Computed values

BN (F-43m), perfect 60° dislocation, Burgers vector 1/2⟨110⟩, line along ⟨110⟩, glide plane (111), lowest core structure found, dipole array with cores 12 Å apart
functional: r²SCAN
remark: not checked against measurements
d_min(B-N) at the B core: 1.43 Å
maximum B–N bond length at the B core: 1.72 Å
B–B bond distance in the B core: 1.70 Å